With r2SCAN with HSE06 band edges, we obtain for an O-on-N antisite defect in tetragonal Hf₂ON₂ (No. 139) (growth conditions giving the lowest defect formation energy) (remark: further charges may be stable) a formation energy with Fermi level in mid gap of 0.02 eV.
With r2SCAN with HSE06 band edges, we obtain for a missing O atom in rhombohedral Mg₃V₂O₈ (magnesium orthovanadate) (No. 166) (lattice site 18h, frac. coords 0.15 0.85 0.58, in the growth limit where the defect forms most readily) (remark: further charges may be stable) a formation energy with Fermi level in mid gap of 1.45 eV.
With r2SCAN with HSE06 band edges, we obtain for As on Hf's site in HfAs2O7 (P21/c) (in the growth that favours it most) a formation energy with Fermi level in mid gap of 1.33 eV.
Calculations on a Li-for-Hg substitution in orthorhombic ordered Mg₀.₇₅Hg₀.₂₅O (No. 65) (at the chemical potentials of the host's decomposition phases) with r2SCAN with HSE06 band edges (remark: further charges may be stable; Its formation energy is below zero at every Fermi level, so either the crystal takes up this defect in bulk, or a competing phase that would limit it isn't listed) yield a formation energy with Fermi level in mid gap of -0.63 eV.